HSE06 on r2SCAN geometries run on Sb-substituted Ge (Fd-3m, dopant site fraction 3.12%, dopant density 1.4×10²¹ cm⁻³), periodic array of neutral dopants, at the undoped r2SCAN lattice, no spin-orbit coupling, conduction band edge taken at L (remark: not checked against measurements) finished: penetration of the Fermi level into the rigid conduction band of the undoped host filled with as many electrons = 0.520 eV, density of states at the Fermi energy for a rigid-band model of the pristine host with equal electron density = 7.2e+21 per eV per cm³
LAK on r2SCAN geometries run on In2O3 (Ia-3) with H on 4.17% of the O sites (1.9×10²¹ cm⁻³), periodic array of neutral dopants, at the undoped r2SCAN lattice, no spin-orbit coupling (remark: not checked against measurements) finished: penetration of the Fermi level into the rigid conduction band of the undoped host filled with as many electrons = 1.654 eV, density of states at the Fermi energy for a rigid-band model of the pristine host with equal electron density = 2.4e+21 per eV per cm³
HSE06 on r2SCAN geometries run on Te-doped Si3Ge (P-4m2, 1.5×10²¹ cm⁻³, 12.5% of Ge sites substituted), ordered alloy, periodic array of neutral dopants, at the undoped r2SCAN lattice, no spin-orbit coupling (remark: not checked against measurements; the Fermi level is uncertain; the sampled k-points may miss some valleys) finished: penetration of the Fermi level into the conduction band = 0.946 eV
DFT (r2SCAN) run on 0.781 at.% Te-substituted Si (Fd-3m, impurity density 3.9×10²⁰ cm⁻³), periodic array of neutral dopants, at the undoped r2SCAN lattice, no spin-orbit coupling (remark: not checked against measurements) finished: penetration of the Fermi level into the rigid conduction band of the undoped host filled with as many electrons = 0.237 eV, density of states at the Fermi energy for a rigid-band model of the pristine host with equal electron density = 6e+21 per eV per cm³
LAK on r2SCAN geometries run on 4H-SiC (P63mc) doped with phosphorus to 3.0×10²¹ cm⁻³ (6.25% of the silicon sites), periodic array of neutral dopants, site beside 4 C (quasi-cubic), at the undoped r2SCAN lattice, site symmetry 3m, no spin-orbit coupling (remark: not checked against measurements; another form is close in energy, and other methods may prefer it) finished: Fermi level relative to the conduction band minimum of the undoped host at the same electron concentration with a jellium background = 0.541 eV
HSE06 on r2SCAN geometries run on crystalline InGaZnO4 (R3m) at a substitutional Ta doping level of 3.1×10²¹/cm³ (Zn-site fraction 25%), crystal with Ga and Zn in separate layers, periodic array of neutral dopants, at the undoped r2SCAN lattice, site symmetry m, no spin-orbit coupling (remark: not checked against measurements; another form is close in energy, and other methods may prefer it) finished: Fermi level relative to the conduction band minimum of the undoped host at the same electron concentration with a jellium background = 2.959 eV
TASK on r2SCAN geometries run on Si (Fd-3m) with Sb on 3.12% of the Si sites (1.5×10²¹ cm⁻³), periodic array of neutral dopants, at the undoped r2SCAN lattice, no spin-orbit coupling (remark: not checked against measurements) finished: Fermi level relative to the conduction band minimum of the undoped host at the same electron concentration with a jellium background = 0.366 eV
LAK on r2SCAN geometries run on 1.85 at.% Sb-substituted Si (Fd-3m, impurity density 9.2×10²⁰ cm⁻³), periodic array of neutral dopants, at the undoped r2SCAN lattice, no spin-orbit coupling (remark: not checked against measurements) finished: penetration of the Fermi level into the conduction band = 0.254 eV
HSE06 on r2SCAN geometries run on C2/m β-Ga2O3 with 5.56% Cl-for-O substitution (3.2×10²¹ dopants per cm³), periodic array of neutral dopants, site beside 3 Ga (1 of them tetrahedral), at the undoped r2SCAN lattice, no spin-orbit coupling (remark: not checked against measurements) finished: penetration of the Fermi level into the rigid conduction band of the undoped host filled with as many electrons = 1.933 eV, density of states at the Fermi energy for a rigid-band model of the pristine host with equal electron density = 3.4e+21 per eV per cm³
TASK on r2SCAN geometries run on ZnO (space group P63mc) doped with 1.2×10²¹ cm⁻³ I (2.78% of the O sublattice), periodic array of neutral dopants, at the undoped r2SCAN lattice, no spin-orbit coupling (remark: not checked against measurements) finished: penetration of the Fermi level into the rigid conduction band of the undoped host filled with as many electrons = 1.139 eV, density of states at the Fermi energy for a rigid-band model of the pristine host with equal electron density = 2e+21 per eV per cm³
DFT (r2SCAN) run on InGaZnO4 (R3m) with [Si_In] = 4.9×10²⁰ cm⁻³ (4% of all In sites), crystal with Ga and Zn in separate layers, periodic array of neutral dopants, at the undoped r2SCAN lattice, no spin-orbit coupling (remark: not checked against measurements) finished: penetration of the Fermi level into the rigid conduction band of the undoped host filled with as many electrons = 0.788 eV, density of states at the Fermi energy for a rigid-band model of the pristine host with equal electron density = 1.1e+21 per eV per cm³
LAK on r2SCAN geometries run on F-43m SiGe with [Bi_Ge] = 1.5×10²¹ cm⁻³ (6.25% of Ge sites), ordered alloy, periodic array of neutral dopants, at the undoped r2SCAN lattice, no spin-orbit coupling (remark: not checked against measurements; the sampled k-points may miss some valleys) finished: Fermi level relative to the conduction band minimum of the undoped host at the same electron concentration with a jellium background = 0.348 eV
DFT (r2SCAN) run on InP (F-43m) with Sn on 6.25% of the In sites (1.2×10²¹ cm⁻³), periodic array of neutral dopants, at the undoped r2SCAN+rVV10 lattice, no spin-orbit coupling (remark: not checked against measurements) finished: penetration of the Fermi level into the rigid conduction band of the undoped host filled with as many electrons = 1.031 eV, density of states at the Fermi energy for a rigid-band model of the pristine host with equal electron density = 7.6e+21 per eV per cm³
DFT (r2SCAN) run on F-43m InAs with [Te_As] = 1.1×10²¹ cm⁻³ (6.25% of As sites), periodic array of neutral dopants, at the undoped r2SCAN+rVV10 lattice, no spin-orbit coupling (remark: not checked against measurements; the sampled k-points may miss some valleys) finished: penetration of the Fermi level into the conduction band = 1.413 eV
LAK on r2SCAN geometries run on F-43m 3C-SiC with Te impurities filling 3.12% of the C sites (N_Te = 1.5×10²¹ cm⁻³), periodic array of neutral dopants, at the undoped r2SCAN lattice, no spin-orbit coupling (remark: not checked against measurements) finished: Fermi level relative to the conduction band minimum of the undoped host at the same electron concentration with a jellium background = 0.952 eV
DFT (r2SCAN) run on Te-doped Si3Ge (P-4m2, 2.08% of Ge sites substituted, 2.5×10²⁰ cm⁻³), ordered alloy, periodic array of neutral dopants, at the undoped r2SCAN lattice, no spin-orbit coupling (remark: not checked against measurements) finished: penetration of the Fermi level into the rigid conduction band of the undoped host filled with as many electrons = 0.337 eV, density of states at the Fermi energy for a rigid-band model of the pristine host with equal electron density = 3.5e+21 per eV per cm³
HSE06 on r2SCAN geometries run on Ge (Fd-3m) with As on 1.56% of the Ge sites (6.8×10²⁰ cm⁻³), periodic array of neutral dopants, at the undoped r2SCAN lattice, no spin-orbit coupling, conduction band edge taken at L (remark: not checked against measurements; the sampled k-points may miss some valleys) finished: penetration of the Fermi level into the conduction band = 0.373 eV
LAK on r2SCAN geometries run on In2O3 in the Ia-3 structure with 3.12% substitution of In by Zr (9.5×10²⁰ cm⁻³), periodic array of neutral dopants, site beside 6 O, at the undoped r2SCAN lattice, site symmetry 2, no spin-orbit coupling (remark: not checked against measurements; another form is close in energy, and other methods may prefer it) finished: penetration of the Fermi level into the rigid conduction band of the undoped host filled with as many electrons = 1.172 eV, density of states at the Fermi energy for a rigid-band model of the pristine host with equal electron density = 1.6e+21 per eV per cm³
HSE06 on r2SCAN geometries run on GaN:O (P6₃mc) with [O] = 9.2×10²⁰ cm⁻³ (2.08% of N sites), periodic array of neutral dopants, at the undoped r2SCAN lattice, no spin-orbit coupling (remark: not checked against measurements) finished: Fermi level relative to the conduction band minimum of the undoped host at the same electron concentration with a jellium background = 1.187 eV
LAK on r2SCAN geometries run on β-Ga2O3 (C2/m) with F on 1.67% of the O sites (9.5×10²⁰ cm⁻³), periodic array of neutral dopants, site beside 3 Ga (1 of them tetrahedral), at the undoped r2SCAN lattice, site symmetry m, no spin-orbit coupling (remark: not checked against measurements; another form is close in energy, and other methods may prefer it) finished: penetration of the Fermi level into the conduction band = 1.016 eV
HSE06 on r2SCAN geometries run on SnO2 (tetragonal, P42/mnm) with 4.17% As occupancy of the Sn site (1.1×10²¹ cm⁻³), periodic array of neutral dopants, at the undoped r2SCAN lattice, no spin-orbit coupling (remark: not checked against measurements; the Fermi level is uncertain) finished: penetration of the Fermi level into the conduction band = 1.266 eV
HSE06 on r2SCAN geometries run on GaN (space group P63mc) doped with 1.2×10²¹ cm⁻³ Si (2.78% of the Ga sublattice), periodic array of neutral dopants, at the undoped r2SCAN lattice, no spin-orbit coupling (remark: not checked against measurements) finished: penetration of the Fermi level into the rigid conduction band of the undoped host filled with as many electrons = 1.329 eV, density of states at the Fermi energy for a rigid-band model of the pristine host with equal electron density = 2e+21 per eV per cm³
DFT (r2SCAN) run on Si3Ge (P-4m2) with As on 2.08% of the Si sites (7.5×10²⁰ cm⁻³), ordered alloy, periodic array of neutral dopants, site beside 2 Si and 2 Ge, at the undoped r2SCAN lattice, site symmetry mm2, no spin-orbit coupling (remark: not checked against measurements; another form is close in energy, and other methods may prefer it; the sampled k-points may miss some valleys) finished: penetration of the Fermi level into the conduction band = 0.368 eV
DFT (r2SCAN) run on SnO2 (tetragonal, P42/mnm) with 6.25% P occupancy of the Sn site (1.7×10²¹ cm⁻³), periodic array of neutral dopants, at the undoped r2SCAN lattice, no spin-orbit coupling (remark: not checked against measurements; the Fermi level is uncertain) finished: penetration of the Fermi level into the conduction band = 1.620 eV
HSE06 on r2SCAN geometries run on SnO2 (tetragonal, P42/mnm) with 6.25% Ta occupancy of the Sn site (1.7×10²¹ cm⁻³), periodic array of neutral dopants, at the undoped r2SCAN lattice, no spin-orbit coupling (remark: not checked against measurements) finished: penetration of the Fermi level into the rigid conduction band of the undoped host filled with as many electrons = 1.620 eV, density of states at the Fermi energy for a rigid-band model of the pristine host with equal electron density = 2.1e+21 per eV per cm³
TASK on r2SCAN geometries run on Bi-doped Si3Ge (P-4m2, 6.25% of Ge sites substituted, 7.5×10²⁰ cm⁻³), ordered alloy, periodic array of neutral dopants, at the undoped r2SCAN lattice, no spin-orbit coupling (remark: not checked against measurements) finished: penetration of the Fermi level into the rigid conduction band of the undoped host filled with as many electrons = 0.456 eV, density of states at the Fermi energy for a rigid-band model of the pristine host with equal electron density = 4e+21 per eV per cm³
HSE06 on r2SCAN geometries run on F-43m 3C-SiC with Bi impurities filling 3.12% of the Si sites (N_Bi = 1.5×10²¹ cm⁻³), periodic array of neutral dopants, at the undoped r2SCAN lattice, no spin-orbit coupling (remark: not checked against measurements) finished: Fermi level relative to the conduction band minimum of the undoped host at the same electron concentration with a jellium background = 0.668 eV
TASK on r2SCAN geometries run on ZnO:Ga (P6₃mc) with [Ga] = 5.9×10²⁰ cm⁻³ (1.39% of Zn sites), periodic array of neutral dopants, at the undoped r2SCAN lattice, no spin-orbit coupling (remark: not checked against measurements) finished: Fermi level relative to the conduction band minimum of the undoped host at the same electron concentration with a jellium background = 0.793 eV
HSE06 on r2SCAN geometries run on 4H-SiC (P63mc) with P on 2.78% of the C sites (1.3×10²¹ cm⁻³), periodic array of neutral dopants, site beside 4 Si (hexagonal), at the undoped r2SCAN lattice, site symmetry 3m, no spin-orbit coupling (remark: not checked against measurements; another form is close in energy, and other methods may prefer it) finished: penetration of the Fermi level into the rigid conduction band of the undoped host filled with as many electrons = 0.377 eV, density of states at the Fermi energy for a rigid-band model of the pristine host with equal electron density = 7.6e+21 per eV per cm³
LAK on r2SCAN geometries run on 4H-SiC (P63mc) with As on 2.78% of the Si sites (1.3×10²¹ cm⁻³), periodic array of neutral dopants, site beside 4 C (quasi-cubic), at the undoped r2SCAN lattice, site symmetry 3m, no spin-orbit coupling (remark: not checked against measurements; another form is close in energy, and other methods may prefer it) finished: Fermi level relative to the conduction band minimum of the undoped host at the same electron concentration with a jellium background = 0.372 eV
DFT (r2SCAN) run on ZnO (P63mc) with Si on 1.39% of the Zn sites (5.9×10²⁰ cm⁻³), periodic array of neutral dopants, at the undoped r2SCAN lattice, no spin-orbit coupling (remark: not checked against measurements) finished: penetration of the Fermi level into the rigid conduction band of the undoped host filled with as many electrons = 1.216 eV, density of states at the Fermi energy for a rigid-band model of the pristine host with equal electron density = 2e+21 per eV per cm³
TASK on r2SCAN geometries run on cubic In2O3 (Ia-3) doped with 1.9×10²¹ cm⁻³ W (6.25% of the In sites), periodic array of neutral dopants, site beside 6 O, at the undoped r2SCAN lattice, site symmetry 2, no spin-orbit coupling (remark: not checked against measurements; another form is close in energy, and other methods may prefer it) finished: penetration of the Fermi level into the rigid conduction band of the undoped host filled with as many electrons = 1.593 eV, density of states at the Fermi energy for a rigid-band model of the pristine host with equal electron density = 2.4e+21 per eV per cm³